Crystal & Space group & System & Theory & Remark & Result & experimental value \\
\hline
ZrPtSi & F-43m & - & rev-vdW-DF2 & - & computed VBM–CBM gap 1.5 eV & - \\
ordered Hf$_{0.5}$Zr$_{2.5}$N$_{4}$ & R-3m & - & revPBE & - & direction-averaged hole mass m$_{h}$ (harmonic mean) 0.638 m0; excess enthalpy over a mechanical mixture of Fd-3m Hf$_{3}$N$_{4}$ and Fd-3m Zr$_{3}$N$_{4}$ -2.418 meV per atom & - \\
K2AlInTe4 & I-42m & - & PET-OMat-S+D3(BJ) (machine-learned potential) & - & average volume per atom 32 A^3/atom & - \\
rutile WO2 & P42/mnm & - & DFT (PBEsol) & - & density of states within about 0.2 eV of the Fermi energy 0.241 states/eV per atom & - \\
NaBiZrTiO$_{6}$ & Cm & - & DFT (PBE) & - & excess enthalpy over a mechanical mixture of C2/m NaBiTi$_{2}$O$_{6}$ and C2/m NaBiZr$_{2}$O$_{6}$ 2.163 meV per atom & - \\
rock-salt BaS & Fm-3m & (110) surface, 15.7 Å film & HSE06 hybrid DFT & - & electron affinity (EA) 1.8 eV & BaS (cubic, Fm-3m): electron affinity 0.84 eV (800 K) \\
Ti$_{4}$S$_{4}$Te$_{3}$Se & P3m1 & - & PBE+D3(BJ) & - & formation energy -1.1 eV/atom & - \\
beta1-Cu$_{3}$Al & - & - & DFT-LDA & doubtful: it includes the strain energy of another functional's geometry & formation energy -0.2 eV/atom & Cu3Al (phase not stated): formation enthalpy -16.8 kcal/mol (298 K) \\
In$_{2}$Ga$_{2}$PAs$_{3}$ & R3m & Ge$_{As}$ center (next to 1 Ga and 3 In), x_Ge = 16.7% & r2SCAN meta-GGA & - & unit cell dimension a 4.104 Å; cell parameter along the c axis 41.03 Å; average nearest-neighbor distance at the 4-coordinate dopant site 2.608 Å; relative change in volume per atom 0.000 % & - \\
Mg2SSe & C2/m & neutral S vacancy, under -2.4% of biaxial strain in the (11-20) plane ({110} on the underlying cubic axes), 72-atom cell, from the pure elements & PET-MAD-S 1.6 (machine-learned potential) & - & E$_{f}$ 3.9 eV & - \\
Li$_{4}$SrS$_{2}$Br$_{2}$ & P4/mmm & Ag$_{Li}$ center, 1 out of 16 & MACE-MPA-0 (machine-learned potential) & - & substitutional energy 1.5 eV & - \\
gadolinium oxyselenide (Gd$_{2}$O$_{2}$Se) & I4/mmm & - & DFT (PBEsol) & - & unit cell dimension a 3.823 Å; cell parameter along the c axis 12.09 Å; density 7.992 g/cm^3; average nearest-neighbor distance 2.447 Å; closest atom–atom distance 2.238 Å & - \\
15R-zinc sulfide(11-20) surface & - & film thickness 7.6 Å & r2SCAN meta-GGA & - & E$_{vac}$ − E$_{VBM}$ 6.4 eV & ZnS (phase not stated): ionisation energy 7.5 eV (photothreshold) \\
sodium hydrosulfide (NaHS) & P2$_{1}$/m & (010) surface, film thickness 9.0 Å & DFT-LDA & - & γ$_{surf}$ 0.4 J/m² & - \\
Au$_{3}$In(100) surface & Pmmn & film thickness 9.4 Å & DFT-LDA & - & density of states within about 0.2 eV of the Fermi energy 0.371 states/eV per atom & - \\
NiFe(11-20) surface & R-3m & film thickness 6.3 Å & PET-OMat-S (machine-learned potential) & - & γ$_{surf}$ 2.3 J/m² & - \\
low cristobalite (silica) & - & (001) surface, film thickness 7.1 Å & DFT-LDA & - & electron affinity (EA) 4.9 eV & SiO2 (amorphous): electron affinity 0.9 eV (300 K, approximate) \\
Ti2GeSi3 & P2/c & - & DFT (PBEsol) & - & unit cell dimension a 4.819 Å; unit-cell parameter b 8.283 Å; cell parameter along the c axis 4.919 Å; density 4.904 g/cm^3; average nearest-neighbor distance 2.546 Å; β angle of the conventional unit cell 119.4 deg & - \\
Hf$_{6}$ZrC$_{7}$ & R-3m & - & r²SCAN+rVV10 & - & density of states within about 0.4 eV of the Fermi energy 0.130 states/eV per atom & - \\
AgTlTe(010) surface & Pnma & film thickness 4.9 Å & DFT (PBEsol) & - & E$_{vac}$ − E$_{VBM}$ 3.8 eV & - \\
boron nitride (BN) & - & V$_{N}$[0] center in a sheet, 32-atom simulation cell, biaxially strained in-plane by +1.6% & DFT (PBE) & - & computed maximum gap around the Fermi energy 2.918 eV; computed occupied-unoccupied gap 0.435 eV & - \\
Sc$_{2}$MnS$_{3}$ & Immm & - & DFT (PBEsol) & not the ground state & average distance between Mn and its 6 nearest neighbours 2.540 Å & - \\
cubic CsO$_{4}$Cl(001) surface & F-43m & film thickness 4.0 Å & r2SCAN meta-GGA & - & γ$_{surf}$ 0.1 J/m² & - \\
MgZnIn$_{4}$O$_{8}$ & F-43m & - & AM05 & - & transverse sound velocity v$_{t}$ of the polycrystalline aggregate 3.041 km s⁻¹; θ$_{D}$ from elastic constants 430.3 K & - \\
karrooite (magnesium dititanate) & Cmcm & (001) surface, film thickness 15.2 Å & DFT (PBE) & - & E$_{vac}$ − E$_{VBM}$ 6.1 eV & - \\
Bi6TeS5Se3 & - & sheet & DFT (PBEsol) & - & E$_{vac}$ − E$_{VBM}$ 6.0 eV & - \\
PdCd$_{3}$ & Pm-3m & - & DFT (PBE) & - & computed VBM–CBM gap 0.0 eV & - \\
TaVO$_{5}$ & Pmm2 & N$_{O}$ center (site 3 of 6), x_N = 5% & DFT (PBE) & doubtful: the moment doesn't fit the electron count, so bands are partly filled on this k-mesh & computed maximum gap around the Fermi energy 0.490 eV; computed occupied-unoccupied gap 0.000 eV & - \\
BaCr$_{2}$As$_{2}$(101) surface & I4/mmm & film thickness 3.8 Å & DFT-LDA & not the ground state; doubtful & work function φ 3.9 eV & - \\
pyrite-type palladium diselenide(110) surface & - & film thickness 6.7 Å & DFT (PBEsol) & - & γ$_{surf}$ 0.7 J/m² & - \\
Zr$_{4}$PtPd$_{3}$Si$_{3}$Ge & Pm & - & DFT (PBE) & - & excess enthalpy over a mechanical mixture of Pm Zr$_{4}$PtPd$_{3}$Si$_{4}$ and Pm Zr$_{4}$PtPd$_{3}$Ge$_{4}$ 3.362 meV per atom & - \\
Mo$_{3}$GeSi$_{5}$ & Cm & - & DFT (PBE) & - & density of states within about 0.4 eV of the Fermi energy 0.149 states/eV per atom & - \\